With r2SCAN+U, we obtain for barium uranate (#57) (temperature: 600) a lattice thermal conductivity along the c axis at 600 K (BTE, r2SCAN+U) of 1.85 W/mK.